First-principles data

NbW$_{2}$S$_{5}$Se, atomically thin sheet, uniaxial strain of -1.5% parallel to the shortest primitive vector | PBEsol | average DOS within approximately ±0.2 eV of the Fermi level: 0.390 states/eV per atom
NbWTe4 in P-6m2, no. 187 | r2SCAN+rVV10 | average DOS within approximately ±0.2 eV of the Fermi level: 0.516 states/eV per atom